Calculated properties

OH-terminated a-Al2O3, reconstructed, then dosed with HCl at 0.9 nm⁻², recoil ejection of AlCl from the surface, kick along the outward normal to the group fragment of 1 Al and 1 Cl as a whole, which has 4 Al-O bonds to the surface and whose Al lies 2.50 Å below the highest atom, 1.11 nm² cell at 0 K, one trajectory after a recoil of 20.39 eV
functional: r2SCAN molecular dynamics
remark: a learned potential made the glass
magnetic moment within the fragment of 1 Al and 1 Cl's atomic spheres (at 65.42 fs): 0.36 μB
magnetic moment within the fragment of 1 Al and 1 Cl's atomic spheres (at 80.42 fs): 0.35 μB
magnetic moment within the fragment of 1 Al and 1 Cl's atomic spheres (at 93.92 fs): 0.35 μB